First-principles data

When KSr5TaO8 (space group Immm) is calculated with r²SCAN, the volume is 17.0 Å³/atom.

When CsLiO (space group #62) is calculated with HSE06+D3, the energy of formation is -1.53 eV/atom.

When KBaAs (space group #216) is calculated with r²SCAN+rVV10, the energy of formation is -0.97 eV/atom.

When the (110) surface of D022 TaAl3 (space group I4/mmm) is calculated with r²SCAN+rVV10, the surface energy is 2.23 J/m2.

When Li2ThBi2 (space group #164) is calculated with r²SCAN+rVV10, the energy of the cheapest swap of two unlike atoms is 2.71 eV.

We ran r²SCAN on Si: the Si(001) surface with 2 Ge, 1 Si and 2 H added, structure c4ee3c and found that its energy from the start is -0.43 eV.

When InBS3 (space group Cc) is calculated with r²SCAN, the volume is 19.1 Å³/atom.

We ran LDA against the same structure on zinc-blende HgSe (compare: structure) and found that its energy in LDA above the lower structure in its try's report is -10 meV per atom.

We ran r²SCAN on Tl2Cu2SiS4 (space group #72) and found that its electronic permittivity by r2SCAN is 8.45.

We ran Slack's formula on r²SCAN's elastic constants on Zn2GeO4 (space group #122) and found that its lattice thermal conductivity at 300 K by Slack's formula is 2.0 W/(m K).

When the (001) surface of Ba2PdAg (space group Amm2) is calculated with r²SCAN, the surface energy is 0.30 J/m2.

When MgScAlO4(10-17) (space group #160) is calculated with r²SCAN, the surface energy is 1.79 J/m2.

When La2GeI2 (space group #166) is calculated with optB86b-vdW, the energy of formation is -1.30 eV/atom.

We ran r²SCAN+rVV10 on BaGa2H2 (space group #164) and found that its density is 5.39 g/cm³, its energy above competing phases is -95 meV/atom, its cohesive energy is 3.17 eV/atom and its states at Fermi level is 0.04 per eV per atom.

We ran RPBE on Pt/Ru(0001) with an interlayer of Rh and −1.2% strain on the slab and found that its d-band centre is -2.50 eV, its lowest exchange energy with the second layer is 0.58 eV and its height of OH above the scaling line is 0.25 eV.

We ran PBE on CsCu4Au6(001) (space group #123) and found that its work function is 1.52 eV.

We ran PBEsol barriers and modes in the five-frequency model on Sn in a dilute Ag–Sn alloy at 500 °C and +0.6 GPa (remark: positive pressure is hydrostatic tension) and found that its log10 of the solute's D in cm²/s is -11.88.

We ran HSE06 on TiSi2O6 (space group #15) and found that its theoretical least direct gap is 5.26 eV.

We ran r²SCAN+D4 on ThS2 (space group #186) and found that its energy of formation is -2.16 eV/atom. As measured, ThS2 (Pnma) has a formation enthalpy of -2.164 eV/atom (298 K).

When Zr2Ga (space group I4/mcm) is calculated with r²SCAN, the shear modulus is 58 GPa and the Young's modulus is 149 GPa.

We ran r²SCAN+rVV10 on CsNO2(001) (space group #63) and found that its surface energy is 0.31 J/m2.

When Tb2Ni3Be3 (space group #38) is calculated with a learned potential, the height above the crystal of the lowest other structure that a search finds, as a learned potential, and not DFT, relaxes both is -9 meV per atom.

We ran VASP (RPBE) on −1.5% strained Cu(111) at 100 Pa and 250 °C (remark: counted from water less hydrogen) and found that its energy of adsorbed O is 1.11 eV.

When the Hofmann-type MOF Ni(aminopyrazine)[Pd(CN)4] at a strain of −0.2% is calculated with our DFT code (rVV10), the binding of SO2 is 75.2 kJ/mol, the density is 1.59 g/cm³, the largest sphere that passes is 4.0 Å and the empty share of the volume is 48.7 %.